Calculated properties

| formula | case | method | remark | switching barrier [meV per 5-atom cell] |
|---|---|---|---|---|
| monolayer In$_{2}$Se$_{3}$ with the α-In$_{2}$Se$_{3}$-type structure | -1% isotropic in-plane strain, all dipoles reversed in unison, cell fixed along the path | PBEsol | not checked against measurements | 31.80 |